First-principles data

Crystal  System  Functional  Remark  ¹¹⁵In C_Q [MHz]
indium zinc oxide (amorphous, 5 In per 1 Zn)  In atom (bonded to 5 O and 1 H; to 5 O without the defect; 2.04 Å from the defect) at interstitial H (charge -1; as H on metal; nearest metals In at 1.9 Å, In at 2.0 Å, In at 2.8 Å, Zn at 3.0 Å and In at 3.2 Å)  LAK on r2SCAN geometries  such values missed their lab check, which had only other elements; a learned potential made the glass; usually not the lowest form at this charge; includes a lasting rearrangement of the glass  156